Simulation summary

At the DFT-r2SCAN level, ScCoFeGe₂ in I4̄m2 shows a D(E) averaged from about 0.2 eV below to about 0.2 eV above E_F of 0.514 states/eV per atom.